Simulation summary

When oxygen-site chlorine adjacent to zirconium-site yttrium (ClO–YZr) in m-ZrO2 (in its lowest form at each charge) is calculated with DD-r2SCAN (remark: the supercell may bias an open shell's anisotropy; unreliable, as a carrier is only weakly bound; not checked against measurements), the slope of the formation energy with tensile biaxial strain in the (001) plane (charge -1, Fermi level at the valence band top) is -382 meV/% and the slope of the formation energy with tensile strain under uniaxial stress along [100] (charge -1, Fermi level at the valence band top) is -87 meV/%. We ran HSE06 on N on O's site next to Ta on Hf's site in HfO2 (Pca21) (in its lowest form at each charge) (remark: the supercell may bias an open shell's anisotropy; not checked against measurements) and found that its slope of the formation energy with tensile biaxial strain in the (001) plane (charge -1, Fermi level at the valence band top) is -8 meV/% and its slope of the formation energy with tensile strain under uniaxial stress along [100] (charge -1, Fermi level at the valence band top) is 28 meV/%. When tin-site aluminum adjacent to tin-site indium (AlSn–InSn) in rutile SnO2 (P42/mnm) (in its lowest form at each charge) is calculated with HSE06 (remark: the supercell may bias an open shell's anisotropy; not checked against measurements), the slope of the formation energy with tensile biaxial strain in the (001) plane (charge -1, Fermi level at the valence band top) is 8 meV/% and the slope of the formation energy with tensile strain under uniaxial stress along [100] (charge -1, Fermi level at the valence band top) is 2 meV/%. We ran DD-r2SCAN on aluminum-site hafnium adjacent to aluminum-site yttrium (HfAl–YAl) in alpha-Al2O3 (R-3c) (in its lowest form at each charge) (remark: the supercell may bias an open shell's anisotropy; not checked against measurements) and found that its slope of the formation energy with tensile biaxial strain in the (001) plane (charge 0) is -856 meV/% and its slope of the formation energy with tensile strain under uniaxial stress along [100] (charge 0) is -302 meV/%.